Computed values

compound, symmetry, functional, r2SCAN band gap without spin-orbit coupling [eV]
C10H5F3N4S, P-1, r2SCAN, 2.52
Li4YTaO6, C2, r2SCAN, 4.84
C6H4AgN3O3, P2_1/c, r2SCAN, 2.41
BaAgBiSe3, P2_1/m, r2SCAN, 1.19
BiSAt, P21/m, r2SCAN, 1.61
KHgScF6, P-31c, r2SCAN, 3.98
C10H12AgAsF6N4, C2/c, r2SCAN, 3.10
AgPdSbS3, P2_12_12_1, r2SCAN, 0.94
IrTe2Br, R3m, r2SCAN, 0.49
ScIn3F6, I4/m, r2SCAN, 2.16
MgSnP2O7, P-1, r2SCAN, 3.82
Ba3SrN2F2, Cm, r2SCAN, 1.47
Fr2TeO2F4, C2/m, r2SCAN, 3.74
Cs4CdCl6, R-3c, r2SCAN, 4.74
LiCaBiCl6, P-31c, r2SCAN, 4.51
CuAu-ordered InAlAs2, -, r2SCAN, 1.26